First-principles data

At the r²SCAN+D4 level, a (001) slab of OS2Sb2 (P4/nmm) shows a surface energy of 0.2 J/m².
At the DFT-r2SCAN level, CoSn2 (I4/mcm) shows a largest atomic moment of 0.61 μB, a magnetisation of 0.00 T, a size of the spin polarisation at Fermi level of 0.00 % and a lead of parallel spins over the best other order of -20 meV per magnetic atom.